Calculated properties

1. wurtzite GaN with Gd on 8.33% of the cation sites, (0001) film at +3% biaxial strain, one quasi-random Ga44Gd4N48 cell: r2SCAN+rVV10 volume per cation 24.62 Å³, c/a ratio 1.537, ⟨u⟩ 0.3878, mean biaxial stress (tension positive) 10.4 GPa
2. the reaction Ti(N(CH3)2)2Cl2* → Ti(CH3NCH2)(N(CH3)2)Cl2* + H* on Al-terminated γ-TiAl(110): harmonic transition-state theory on rev-vdW-DF2 (remark: this method missed its lab check on barriers) 200 °C forward rate constant, log10(k/s⁻¹) 0.7, 300 °C forward rate constant, log10(k/s⁻¹) 2.9, 400 °C forward rate constant, log10(k/s⁻¹) 4.5, log10(k$_{rev}$/s⁻¹) at 300 °C, per site at unit coverages 1.5, log10 of the reaction probability per incident gas molecule at 300 °C -0.1
3. gas-phase reaction Al(N(CH3)2)2Cl → Al(N(CH3)2)(CH3N)Cl + CH3: PBE0-D3(BJ) (remark: not checked against measurements) enthalpy of reaction at 298 K 354.4 kJ mol⁻¹, ΔS$_{rxn}$ (298 K, 1 bar) 191 J/(mol K)
4. the aqueous cleavage of the Si-O bond of Si(CH3)3-OSi(OH)3 (a cluster model of a silylated oxide or low-k film) by two HF, 3 further explicit waters, etchant at 1 mol/L, its parts already together, direct path with no adduct: LC-ωPBE-D3(BJ)/SMD//B3LYP-D4 (remark: this method missed its lab check) Gibbs energy of activation at 25 °C taken as the largest increase from the reactants or any preceding minimum 95.5 kJ mol⁻¹, log10 of the pseudo-first-order Eyring rate constant per bond in s⁻¹ at 25 °C and 1 mol/L preassociated etchant -3.9
5. zincite (ZnO), Cr interstitial (Cr$_{\mathrm{i}}$): DFT-r2SCAN chromium Bader net charge at a total defect charge of +3 1.75 e
6. hydrogen-passivated Si(100)-2×1 surface with a single H on every dimer atom, C atom (in C5H13O2Si; bonded to 3 H and C) of the adsorbed product of the step Si-H* + Si(nPr)(OMe)3 → Si-Si(nPr)(OMe)2* + MeOH, adsorption density 0.85 nm⁻²: PBEsol ΔSCF on r2SCAN+rVV10 geometries (remark: its lab check passed, but had no case like this; the product may have lower forms) C 1s BE (vs. E$_{vac}$ of the adsorbate-free surface, one-point calibration to experiment) 289.60 eV
7. gas-phase dissociative electron attachment e⁻ + Ir(EtCp)2 → Ir(EtCp)⁻ + EtCp: r2SCAN-D4//ωB97X-D3(BJ) (remark: not checked against measurements) thermodynamic threshold energy at 0 K 3.25 eV
8. C substituting for one Si atom at a depth of 3.1 Å in Si-terminated PtSi(011), b < a < c setting, C relaxes off-site: rev-vdW-DF2 C z-coordinate relative to the top atoms of the clean slab (positive towards vacuum) -2.76 angstrom, C off-centering distance 0.81 angstrom, nearest-neighbor C–Pt distance 2.04 angstrom, net charge on carbon (Bader partitioning) -0.30 e, Δr$_{max}$ (host atoms) 0.57 angstrom